Simulation summary

FeBON (P4/nmm, No. 129) by r2SCAN -> Fermi-level DOS projected onto Fe 3d orbitals (per eV per Fe atom) 0.25, Fermi-level DOS projected onto B 2p orbitals (per eV per B atom) 0.047, Fermi-level DOS projected onto O 2p orbitals (per eV per O atom) 0.002, Fermi-level DOS projected onto N 2p orbitals (per eV per N atom) 0.006
Zn3Pd4Ti (Pmma, No. 51) by r2SCAN -> avg. Im ε_inter for λ from 800 to 2500 nm 43
Pd7MnTe2 (I4/mmm, No. 139) by r2SCAN -> volume-normalised absorption cross-section of a small spherical particle in water over 400–700 nm 17 μm²/μm³, volume-normalised absorption cross-section of a small spherical particle in water over 700–1350 nm 4.2 μm²/μm³
Ir2Al2Si (P-3m1) by r2SCAN -> visible light transmission (VLT) through a 10 nm film 55 %, width of the hyperbolic frequency range 0.00 eV, avg. Im ε_inter for λ from 800 to 2500 nm 15
Zr3C2N (I4/mmm) by r2SCAN (remark: metallic, and in good metals electrons carry most of the heat) -> Wiedemann–Franz estimate of κe at T = 300 K 47 W m⁻¹ K⁻¹, K/G 1.32, longitudinal sound velocity 8.49 km s⁻¹, transverse elastic wave velocity vt 5.21 km s⁻¹, Debye velocity 5.75 km s⁻¹, θD 734 K, κL,min 1.9 W m⁻¹ K⁻¹
Sr3Al2WO9 (P-3m1) by r2SCAN -> electron effective mass in the ab plane 1.2 mₑ, electron effective mass along c 2.9 mₑ
Pt4Ca2Ge3As (P-4m2, No. 115) by r2SCAN -> volume-normalised absorption cross-section of a small spherical particle in water over 400–700 nm 28 μm²/μm³, volume-normalised absorption cross-section of a small spherical particle in water over 700–1350 nm 4.5 μm²/μm³
CaB2C2 (I4/mcm, No. 140) by r2SCAN -> splitting of the top two valence bands 0.73 eV
GaRbCl3 (P2_1/c, No. 14) by r2SCAN+rVV10 -> E_form -1.76 eV atom⁻¹
BaFeP2O8 (C2/m, No. 12) by r2SCAN+U -> compression modulus 59 GPa
Tl3Ni2PaO6 (C2/m) by r2SCAN+U -> zz component of the Ni electric-field-gradient tensor in its principal axis system -0.68 ×10²¹ V/m², asymmetry parameter η of the Ni EFG tensor 0.22, magnitude of the Ni quadrupole coupling constant 2.65 MHz, highest Ni NQR frequency 1.33 MHz
BiAgTl2Cl6 (P2_1/c, No. 14) by r2SCAN+rVV10 -> occupied Bi 6s band center relative to the valence band maximum -9.75 eV, bismuth 6p occupation number per atom 1.8, chlorine 3p occupation number per atom 5.5, occupied Cl 3p band center relative to the valence band maximum -2.76 eV
MnNbTa4 (P4/mmm, No. 123) by r2SCAN -> tantalum 5d occupation number per atom 4.0, DOS-weighted average of E − EF over occupied Ta 5d states -2.00 eV, niobium 4d occupation number per atom 4.4, DOS-weighted average of E − EF over occupied Nb 4d states -1.77 eV, manganese 3d occupation number per atom 5.9, DOS-weighted average of E − EF over occupied Mn 3d states -1.60 eV
KMo3S3 (P63/m) by r2SCAN -> average Bader volume of K 21.4 Å3, average Bader volume of Mo 14.1 Å3, average Bader volume of S 28.8 Å3
La6Ge2PS3 (C2/m, No. 12) by r2SCAN+rVV10 -> bare plasma frequency ωpl 2.68 eV, square root of the mean-square Fermi velocity 5.80 ×10⁵ m/s, ρλ 40.4 ×10⁻¹⁶ Ω m², lowest plasma frequency ωp 2.39 eV, maximum plasma energy ħω_p 2.86 eV, ρλ product along the best axis 35.2 ×10⁻¹⁶ Ω m²
CuNi2Ta (Pmmn, No. 59) by r2SCAN -> magnitude of the Ni quadrupole coupling constant 9.53 MHz, highest Ni NQR frequency 5.42 MHz, zz component of the Cu electric-field-gradient tensor in its principal axis system 2.80 ×10²¹ V/m², asymmetry parameter η of the Cu EFG tensor 0.11, magnitude of the Cu quadrupole coupling constant 14.9 MHz, highest Cu NQR frequency 7.47 MHz
NpTlF5 (Immm, No. 71), 237Np nuclear gamma resonance (NGR) spectrum by r2SCAN -> Np IS vs. NpAl2 -4 mm/s
Ba6Au3Br2 (C2/m) by r2SCAN -> zz component of the Br electric-field-gradient tensor in its principal axis system -0.87 ×10²¹ V/m², asymmetry parameter η of the Br EFG tensor 0.04, magnitude of the Br quadrupole coupling constant 6.48 MHz, highest Br NQR frequency 3.24 MHz
SnGa3In2 (C2/c, No. 15) by r2SCAN -> interband ε2 at 3 eV 6.6, interband ε2 at 5 eV 1.3
B33 HfPt (Cmcm) by r2SCAN -> (ρλ)_max (worst transport axis) 20.9 ×10⁻¹⁶ Ω m²
ZnBi4O9 (P2/c, No. 13) by r2SCAN -> rigidity modulus 37.9 GPa, Young modulus 99.3 GPa, Poisson ratio 0.31, ρ_calc 8.61 g cm⁻³, bulk modulus 83.7 GPa, universal anisotropy index (5G_V/GR + KV/KR − 6) 0.21
Cr2BiCaO6 (Pmn2_1, No. 31) by HSE06 -> calculated smallest direct gap 0.35 eV
Ti3NbSe8 (R-3m) by r2SCAN+rVV10 -> titanium 3d occupation number per atom 2.7, DOS-weighted average of E − EF over occupied Ti 3d states -2.97 eV, niobium 4d occupation number per atom 4.0, selenium 4p occupation number per atom 4.4, DOS-weighted average of E − EF over occupied Se 4p states -3.14 eV
scheelite-type Mo2NdNaO8 by r2SCAN (remark: 4f levels left out) -> calculated smallest direct gap 3.84 eV